* HfZrO4 in Pc, Au on Hf's site, an ordered alloy, in its lowest form at each charge: DD-r2SCAN (remark: the supercell may bias an open shell's anisotropy; not checked against measurements) P_min (q = 0), lowest principal value of the elastic dipole tensor Pij (P > 0 for expansion) -5.6 eV, middle principal value of the elastic dipole tensor Pij at q = 0 (positive = expands the crystal) 2.8 eV, maximum eigenvalue of the elastic dipole tensor Pij for q = 0 (positive = expansive) 7.3 eV
* theta-aluminium oxide in C2/m, vacancy-H pair (Va_Al–H_i), ground-state structure at each charge state q: HSE06 (remark: the supercell may bias an open shell's anisotropy; not checked against measurements) P_min (q = 0), lowest principal value of the elastic dipole tensor Pij (P > 0 for expansion) -9.2 eV, middle principal value of the elastic dipole tensor Pij at q = 0 (positive = expands the crystal) 1.0 eV, maximum eigenvalue of the elastic dipole tensor Pij for q = 0 (positive = expansive) 6.1 eV
* wurtzite GaN in P63mc, Al on Ga's site next to interstitial H, in its lowest form at each charge: HSE06 (remark: not checked against measurements) P_min (q = +1, EF at VBM), lowest principal value of the elastic dipole tensor Pij (P > 0 for expansion) 5.5 eV, elastic dipole P_mid (intermediate eigenvalue, positive for outward expansion of the crystal), charge +1, EF = VBM 5.6 eV, largest eigenvalue of the defect force-dipole tensor at charge +1, with the Fermi level at the valence band edge (positive when the defect expands the lattice) 7.7 eV
* silicon-I, vacancy-Cl pair (Va_Si–Cl_i), ground-state structure at each charge state q: HSE06 P_min (q = +2, EF at VBM), lowest principal value of the elastic dipole tensor Pij (P > 0 for expansion) 4.2 eV, elastic dipole P_mid (intermediate eigenvalue, positive for outward expansion of the crystal), charge +2, EF = VBM 7.8 eV, largest eigenvalue of the defect force-dipole tensor at charge +2, with the Fermi level at the valence band edge (positive when the defect expands the lattice) 8.2 eV
* α-quartz SiO2 in P3221, P on Si's site next to interstitial O, in its lowest form at each charge: HSE06 (remark: not checked against measurements) P_min (q = +1, EF at VBM), lowest principal value of the elastic dipole tensor Pij (P > 0 for expansion) -3.8 eV, elastic dipole P_mid (intermediate eigenvalue, positive for outward expansion of the crystal), charge +1, EF = VBM -2.5 eV, largest eigenvalue of the defect force-dipole tensor at charge +1, with the Fermi level at the valence band edge (positive when the defect expands the lattice) 9.5 eV
* beta-Si3N4 in P63/m, interstitial H, in its lowest form at each charge: HSE06 (remark: not checked against measurements) P_min (q = +1, EF at VBM), lowest principal value of the elastic dipole tensor Pij (P > 0 for expansion) 1.6 eV, elastic dipole P_mid (intermediate eigenvalue, positive for outward expansion of the crystal), charge +1, EF = VBM 4.0 eV, largest eigenvalue of the defect force-dipole tensor at charge +1, with the Fermi level at the valence band edge (positive when the defect expands the lattice) 4.0 eV
* monoclinic gallia, Li-H pair (Li_Ga–H_i), ground-state structure at each charge state q: HSE06 (remark: the supercell may bias an open shell's anisotropy; not checked against measurements) P_min (q = +1, EF at VBM), lowest principal value of the elastic dipole tensor Pij (P > 0 for expansion) -3.2 eV, elastic dipole P_mid (intermediate eigenvalue, positive for outward expansion of the crystal), charge +1, EF = VBM 4.1 eV, largest eigenvalue of the defect force-dipole tensor at charge +1, with the Fermi level at the valence band edge (positive when the defect expands the lattice) 10.5 eV
* 4H-silicon carbide in P63mc, Al-H pair (Al_Si–H_i), ground-state structure at each charge state q: r2SCAN (remark: the pair may not be bound; not checked against measurements) P_min (q = -2, EF at VBM), lowest principal value of the elastic dipole tensor Pij (P > 0 for expansion) 5.2 eV, elastic dipole P_mid (intermediate eigenvalue, positive for outward expansion of the crystal), charge -2, EF = VBM 6.1 eV, largest eigenvalue of the defect force-dipole tensor at charge -2, with the Fermi level at the valence band edge (positive when the defect expands the lattice) 16.6 eV
* orthorhombic nickel monosilicide in Pnma, S incorporated on the Ni sublattice (S_Ni): PBEsol (remark: not checked against measurements) P_min, lowest principal value of the elastic dipole tensor Pij (P > 0 for expansion) 8.7 eV, middle principal value of the elastic dipole tensor Pij (positive = expands the crystal) 12.5 eV, P1 (elastic dipole principal values ordered P1 ≥ P2 ≥ P3, positive for dilatation of the crystal) 13.6 eV
* monoclinic zirconium oxide, N at an interstitial site (N_i), ground-state structure at each charge state q: DD-r2SCAN (remark: not checked against measurements) P_min (q = -1, EF at VBM), lowest principal value of the elastic dipole tensor Pij (P > 0 for expansion) 5.2 eV, elastic dipole P_mid (intermediate eigenvalue, positive for outward expansion of the crystal), charge -1, EF = VBM 7.2 eV, largest eigenvalue of the defect force-dipole tensor at charge -1, with the Fermi level at the valence band edge (positive when the defect expands the lattice) 9.6 eV
* face-centered cubic iridium, He at an interstitial site (He_i), ground-state configuration along the migration path: r2SCAN (remark: the same calculation in PBEsol missed its lab check) P_min, lowest principal value of the elastic dipole tensor Pij (P > 0 for expansion) 12.0 eV, middle principal value of the elastic dipole tensor Pij (positive = expands the crystal) 17.0 eV, P1 (elastic dipole principal values ordered P1 ≥ P2 ≥ P3, positive for dilatation of the crystal) 24.0 eV
* BN (boron nitride) in F-43m, C at an interstitial site (C_i), ground-state configuration along the migration path: PBEsol (remark: not checked against measurements) P_min (q = +2, EF at VBM), lowest principal value of the elastic dipole tensor Pij (P > 0 for expansion) 13.9 eV, elastic dipole P_mid (intermediate eigenvalue, positive for outward expansion of the crystal), charge +2, EF = VBM 22.1 eV, largest eigenvalue of the defect force-dipole tensor at charge +2, with the Fermi level at the valence band edge (positive when the defect expands the lattice) 43.2 eV
* monoclinic hafnium dioxide, C-Mg pair (C_O–Mg_Hf), ground-state structure at each charge state q: r2SCAN (remark: not checked against measurements) P_min (q = +2, EF at VBM), lowest principal value of the elastic dipole tensor Pij (P > 0 for expansion) -1.5 eV, elastic dipole P_mid (intermediate eigenvalue, positive for outward expansion of the crystal), charge +2, EF = VBM 2.1 eV, largest eigenvalue of the defect force-dipole tensor at charge +2, with the Fermi level at the valence band edge (positive when the defect expands the lattice) 5.0 eV
* wurtzite ZnO in P63mc, N on O's site next to a vacancy of Zn, in its lowest form at each charge: r2SCAN (remark: not checked against measurements) P_min (q = +1, EF at VBM), lowest principal value of the elastic dipole tensor Pij (P > 0 for expansion) 10.5 eV, elastic dipole P_mid (intermediate eigenvalue, positive for outward expansion of the crystal), charge +1, EF = VBM 11.6 eV, largest eigenvalue of the defect force-dipole tensor at charge +1, with the Fermi level at the valence band edge (positive when the defect expands the lattice) 13.4 eV
* wurtzite aluminum nitride, Y incorporated on the Al sublattice (Y_Al), ground-state structure at each charge state q: HSEsol (remark: not checked against measurements) P_min (q = +1, EF at VBM), lowest principal value of the elastic dipole tensor Pij (P > 0 for expansion) 13.8 eV, elastic dipole P_mid (intermediate eigenvalue, positive for outward expansion of the crystal), charge +1, EF = VBM 14.8 eV, largest eigenvalue of the defect force-dipole tensor at charge +1, with the Fermi level at the valence band edge (positive when the defect expands the lattice) 18.9 eV
* osbornite (titanium mononitride), Pd incorporated on the Ti sublattice (Pd_Ti): PBEsol (remark: not checked against measurements) P_min, lowest principal value of the elastic dipole tensor Pij (P > 0 for expansion) 8.0 eV, middle principal value of the elastic dipole tensor Pij (positive = expands the crystal) 8.0 eV, P1 (elastic dipole principal values ordered P1 ≥ P2 ≥ P3, positive for dilatation of the crystal) 11.5 eV